DFT results

At the RPBE level, an ordered alloy with P on 1 of 16 Mo sites in Mo (space group Im-3m) (neutral Mo15P cell of symmetry Pm-3m) shows an average cell edge a reduced to the host unit cell of 3.158 Å.

At the r2SCAN level, an ordered alloy with Zn on 1 of 16 W sites in W (space group Im-3m) (neutral W15Zn cell of symmetry Pm-3m) shows an average cell edge a reduced to the host unit cell of 3.160 Å.